Computed values

A (010)-oriented surface of nickel trialuminide (C2/m) (t_film = 4.2 Å) was studied in WC (remark: doubtful: it includes the strain energy of another functional's geometry), where its specific surface energy equals 1.54 J m⁻².
MgCd4Se3Te2 (R3m) was studied in MACE-MPA-0+D3(BJ) (machine-learned potential) (remark: without LO-TO splitting), where its highest Γ-point phonon frequency equals 252 cm^-1.
Within revPBE+D3(BJ), the Cu(Zn) defect in schafarzikite-type zinc antimonite (on 1 of 4 sublattice sites) is found to have a net μ_spin per cell of 1 Bohr magnetons and a largest atomic spin magnetic moment of 0.576 Bohr magnetons.
The In(Zr) defect (site 1 of 2) in CeZr3O8 (Amm2) (on 1 of 6 sublattice sites) was studied in PBEsol, where its net μ_spin per cell equals 1 Bohr magnetons and its largest atomic spin magnetic moment equals 0.174 Bohr magnetons.
Within PBE, the (110) surface of InBi (F-43m) (14.5 Å film) is found to have a specific surface energy of 0.26 J m⁻².
Within PBEsol, Y2AsPO8 (I-4m2) is found to have a bulk modulus B of 141 GPa.
Within PBEsol, Hf3ZrMoWN6 (R3) is found to have a volume of 11.1 Å^3/atom.
Rb2CdI2Cl2 (I4/mmm) was studied in PBEsol, where its E_f equals -1.49 eV/atom.